Computed values

r2SCAN meta-GGA predicts that monoclinic MnZnS2 (Cm, No. 8) has a magnetization M of 0.00 μB per atom. DFT (PBE) gives tetragonal perovskite SRO (I4/mcm, No. 140) (ε_biax = -1.6% in the (001) plane) a magnetization M of 0.37 μB per atom. As measured, unstrained SrRuO3 (orthorhombic) has a saturation moment per atom of 0.28 μB (low temperature). DFT (PBEsol) predicts that tetragonal BiCo6InN2 (P4/mmm, No. 123) has a magnetization M of 0.56 μB per atom. rev-vdW-DF2 gives monoclinic InCrBr3 (P21/c, No. 14) (ε_biax = -1.5% in the (001) plane) a magnetization M of 0.80 μB per atom. DFT (PBE) predicts that orthorhombic Na2Fe5Bi (Cmcm, No. 63) has a magnetization M of 1.43 μB per atom. DFT (PBE) predicts that CaCrP (I41md) has a magnetization M of 0.00 μB per atom. DFT (PBE) gives rhombohedral CdMnSeTe (R-3m, No. 166) (remark: doubtful: it relaxed to a cell whose proportions differ from the given one's by over 8%) a magnetization M of 1.23 μB per atom. PBE+U predicts that orthorhombic Ba4EuGa5Pb (Amm2, No. 38) has a magnetization M of 0.00 μB per atom. DFT (PBE) predicts that tetragonal GdBiV2O8 (I-4m2, No. 119) has a magnetization M of 0.58 μB per atom. DFT (PBEsol) gives Co2Ga (Cmmm) a magnetization M of 0.00 μB per atom. RPBE predicts that tetragonal Cu2RhCoAl4 (P4/mmm, No. 123) has a magnetization M of 0.08 μB per atom. DFT (PBEsol) predicts that MnZn (Pm-3m) has a magnetization M of 1.39 μB per atom. PBE+U gives spinel cobalt chromite a magnetization M of 1.29 μB per atom. Measurements on it find a saturation moment per atom of 0.0257 μB (spinel, 4 K). r2SCAN meta-GGA gives Li4TiCr3O8 (C2/m) a magnetization M of 0.12 μB per atom. DFT (PBEsol) gives orthorhombic MnFe4Co2 (Fmm2, No. 42) a magnetization M of 2.00 μB per atom. PBE+D3(BJ) gives trigonal copper gallium oxide (CuGaO2) (P3m1, No. 156) (ε_biax = -0.5% in the (0001) plane) a magnetization M of 0.03 μB per atom. DFT (PBEsol) predicts that tetragonal CdCoO2 (P-4m2, No. 115) (+0.5% [110] uniaxial strain) has a magnetization M of 0.00 μB per atom. DFT (PBEsol) gives tetragonal CoAuIn5Sn (P4mm, No. 99) (1.5 GPa) a magnetization M of 0.07 μB per atom. DFT (PBEsol) gives cubic MnCrGa2 (Fm-3m, No. 225) a magnetization M of 1.05 μB per atom. WC gives tetragonal MnFePt6 (P4/mmm, No. 123) a magnetization M of 1.11 μB per atom. rev-vdW-DF2 predicts that orthorhombic cupric chloride (CuCl2) (Pnnm, No. 58) has a magnetization M of 0.30 μB per atom. PBE+D3(BJ) predicts that trigonal VMoSe3S (P3m1, No. 156) has a magnetization M of 0.15 μB per atom. r2SCAN meta-GGA gives hexagonal CsK2Mn2F9 (P-62c, No. 190) a magnetization M of 0.57 μB per atom. DFT (PBE) gives Mn3PtNi8 (P4/mmm) (+3.6% biaxial strain in the (001) plane, other dimensions held) a magnetization M of 1.29 μB per atom. r2SCAN meta-GGA predicts that Cs2LiCo3F12 (C2/m) has a magnetization M of 0.22 μB per atom. DFT (PBEsol) predicts that tetragonal NaKNiF4 (I4mm, No. 107) (ε_biax = +1.2% in the (001) plane) has a magnetization M of 0.29 μB per atom. DFT (PBEsol) predicts that tetragonal VWN2 (P4/mmm, No. 123) has a magnetization M of 0.18 μB per atom. LAK gives Co6PdNi (Pm) (-4.5% biaxial strain in the (001) plane) a magnetization M of 1.52 μB per atom. BLYP predicts that NiAs-type chromium monotelluride (ε_biax = -2.4% in the (11-20) plane) has a magnetization M of 1.57 μB per atom. Experiment gives unstrained CrTe (P63/mmc) a saturation moment per atom of 1.25 μB (0 K). DFT-LDA predicts that L10 MnGa (P4/mmm) (at 3 GPa) has a magnetization M of 1.21 μB per atom. DFT (PBE) gives cubic SrCaFeNbO6 (F-43m, No. 216) (remark: doubtful: the run may have ended in a false, metastable or unconverged electronic or spin state) a magnetization M of 0.27 μB per atom. DFT (PBE) gives MnFePtCo (Pmmm) a magnetization M of 2.17 μB per atom.